PBEsol gives Ga₃NP₂ (Cc) a calculated band gap of 1.1 eV.
PBEsol predicts that SiC (P3m1) (-1.5% biaxial strain in the (0001) plane) has a calculated band gap of 1.5 eV. As measured, unstrained SiC (6H, P63mc) has a band gap of 3.0 eV (indirect).